amorphous InGaZnO_x (In/Ga/Zn molar ratio 10/1/1), Zn atom (bonded to 4 O; to 5 O without the defect; 3.49 Å from the defect) at interstitial H (charge -1; as a hydroxyl; nearest metals In at 2.6 Å, In at 2.6 Å, In at 2.7 Å, In at 2.8 Å and In at 3.1 Å) by LAK on r²SCAN geometries (remark: such values missed their lab check; a learned potential made the glass; it may ionize in a larger cell; metals trap two of the electrons, and in HSE06 such forms are almost never as stable as charge +1) => ⁶⁷Zn quadrupolar coupling constant C_Q -24.0 MHz
Mn diffusion along the Σ27 (115)[1-10] symmetric tilt grain boundary in fcc Cu by DFT (PBEsol) (remark: the same calculation in r2SCAN missed its lab check) => E_seg relative to the most stable bulk Cu site (negative = bound) -0.19 eV
amorphous HfO2 with 6.7 F atoms/nm², O atom (bonded to H and C; donating an H bond to F) of intact adsorbed HCOOH, coverage 0.84 × 10¹⁴ cm⁻² by PBEsol ΔSCF on r²SCAN+rVV10 geometries (remark: its lab check passed, but had no case like this; one small patch, and a learned potential made the glass; the surface is metastable, as it has a lower form; at best metastable, as a reacted form is lower; a bond of the surface opens; less sure, as electrons probably drifted into a level that the hole pulls down) => O 1s binding energy (referenced to the vacuum level of the adsorbate-free surface, calibrated to one measured line) 539.87 eV, oxygen 1s core-electron binding energy shift (ΔCEBE) from the same level in the substrate 4.10 eV
Ni at the coincidence interface of Mo(110) with N-terminated TiN(111), one solute atom per 0.98 nm², matched at 14:13 surface cells, rotated by 0.8°, TiN strained by 0.2% and -2.7% by DFT (PBEsol) (remark: the same calculation in r2SCAN missed its lab check; an idealized interface, with no sites tried inside the TiN; the fracture surfaces are metastable) => Rice-Wang ΔW_sep per solute, solute retained on the cleaved TiN surface (< 0 embrittling) -0.63 eV